Q: What does DFT-HSE06 give for CuLi$_{2}$Sb (space group #216) (temperature: 300)?
A: The lattice thermal conductivity in its best direction at 300 K by the Boltzmann equation in HSE06 is 3.56 W/(m K), the mean lattice thermal conductivity with one isotope of each element at 300 K by the Boltzmann equation in HSE06 is 3.60 W/(m K), the share of the heat-carrying phonons' scattering that is by four-phonon collisions at 300 K by the Boltzmann equation in HSE06 is 25.8 %, the free path beyond which half of the heat is carried at 300 K by the Boltzmann equation in HSE06 is 9.9 nm, the lattice thermal conductivity along a at 300 K by the Boltzmann equation in HSE06 is 3.56 W/(m K) and the lattice thermal conductivity along b at 300 K by the Boltzmann equation in HSE06 is 3.56 W/(m K).

Q: What does r2SCAN+rVV10 give for Ag$_{7}$SeTe$_{3}$ (space group #8)?
A: The formation energy is 0.0 eV/atom.

Q: What does DFT-r2SCAN give for La$_{4}$MgMo$_{2}$O$_{12}$ (space group #12)?
A: The density is 5.76 g/cm³, the energy above competing phases is 96 meV/atom and the cohesive energy is 6.38 eV/atom.

Q: What does DFT-r2SCAN give for Mg2CdTe3 (space group Cmc21)?
A: The bulk modulus is 38 GPa.